First-principles data

Task: estimate the SevenNet-l3i5 (machine-learned potential) result for rhodium incorporated on the phosphorus sublattice (site 1 of 5) in BeP<sub>2</sub> (C2/c) (substitution level 1/16).
Answer: substitutional energy 0.99 eV